compound	symmetry	case	theory	remark	result	observed
CuInSe4Sn	I-4, #82	-	r²SCANh	-	net magnetic moment μ 0.00 Bohr magnetons per atom	-
Ba4P4Ti	P-43n, #218	-	r²SCAN+rVV10	-	net magnetic moment μ 0.00 Bohr magnetons per atom	-
Mo2O11V2	R-3m, #166	-	r2SCAN	-	calculated minimum direct band gap 0.95 eV	-
Mg2Rh3Si	R-3m, #166	-	r2SCAN	-	bulk modulus B 158 GPa	-
N3O9Yb	P2_1/c, #14	-	r2SCAN	the magnetic order is undecided	net magnetic moment μ 0.00 Bohr magnetons per atom	-
Pd2SnY	Fm-3m, #225	-	r2SCAN	-	density ρ 9.07 g/cm^3; E_compound − E_competing phases 27 meV/atom; cohesive energy 4.78 eV per atom; DOS at the Fermi level 0.46 per eV per atom	-
SiW2	Fddd, #70	-	r²SCAN-L	-	net magnetic moment μ 0.00 Bohr magnetons per atom	-
AgCuIn2S8Sn2	C222_1, #20	-	r²SCAN+rVV10	-	average volume per atom 21.4 A^3/atom	-
AgNd3S7Si	P6_3, #173	-	the study of doping limits (r²SCAN, against HSE06's band edges)	-	n-type doping limit below the conduction band minimum 0.91 eV	-
As2Mg	C2/m, #12	-	r²SCAN+rVV10	-	net magnetic moment μ 0.00 Bohr magnetons per atom	-
O72SbW5Y36	P-1, #2	-	r2SCAN	-	formation energy -3.59 eV per atom	-
Mg2Te3O8	C2/c	(201) surface	r2SCAN	-	surface energy per unit area 0.49 J/m^2	-
CaPt2Zn4	P4_2/mnm, #136	(1 0 0) slab	r2SCAN	-	surface energy per unit area 1.06 J/m^2	-
InS	I4/mmm, #139	-	r2SCAN	-	formation energy -0.66 eV per atom	InS (Pnnm): formation enthalpy = -33.6 kcal/mol, or -0.729 eV/atom (298 K, combustion calorimetry)
GaNi2Y	Pnma, #62	-	r²SCAN+rVV10	-	formation energy -0.52 eV per atom	-
rutile-type F2Zn	-	-	r²SCAN+rVV10	-	formation energy -2.62 eV per atom	formation enthalpy = -764.4 kJ/mol, or -2.641 eV/atom (298 K, fluorine bomb calorimetry)
CdO3Zn2	Cc, #9	-	r2SCAN	-	formation energy -1.46 eV per atom	-
Cu2SeSnTe2	Imm2, #44	(0 5 1) slab	r²SCAN+rVV10	-	surface energy per unit area 0.47 J/m^2	-
α-O3SiSr	-	-	r²SCAN+rVV10	-	formation energy -3.31 eV per atom	formation enthalpy = -1633.9 kJ/mol (298 K)
O5Pb2Zn	Cmcm, #63	-	HSE06	-	formation energy -0.89 eV per atom	-
Hf5N4	R-3m	interstitial C	r2SCAN	-	C–host binding energy for a single guest atom 2.68 eV; ΔV_rel(C_i) 3.0 Å³; total magnetic moment of the cell with one extra C atom relative to the pristine cell 0.00 μB	-
Ag3Cu3P2S8	P1, #1	N_{i} center	r²SCAN, against HSE06's band edges	-	position of the defect's donor level below E_CBM 1.87 eV; acceptor ionisation energy (E_A − E_V) 1.10 eV; depth of the defect's deepest level from the nearer band edge 1.10 eV	-
Bi2Se6Sr3	Cmcm, #63	-	HSE06+D3	-	formation energy -1.44 eV per atom	-
O5SrZn4	P3m1, #156	-	r2SCAN	-	net magnetic moment μ 0.00 Bohr magnetons per atom	-